crystal & symmetry & functional & result & measured \\
\hline
tetragonal BiFeO3 & - & r2SCAN with spin-orbit coupling in second variation & r2SCAN orbital moment on the atom with the largest magnetic moment 0.015 μ_B & - \\
LiBi3O6 & P21/c & r2SCAN+D4 & mass per unit volume 9.01 g/cm3; decomposition energy ΔEd (compound minus competing phases) 40 meV atom⁻¹ & - \\
LiEuBi & No. 62 & DFT-r2SCAN & site magnetic moment (max.) 6.93 μ_B; Js 0.98 T; abs(P(EF)) 100 %; energy change from FM to the most stable non-FM ordering 5 meV per magnetic atom & - \\
GdNi & No. 221 & DFT-PBE & site magnetic moment (max.) 6.97 μ_B; Js 0.00 T; abs(P(EF)) 0.0 %; energy change from FM to the most stable non-FM ordering -4 meV per magnetic atom & GdNi (Cmcm): saturation moment per atom = 3.7 μB (bulk magnetization) \\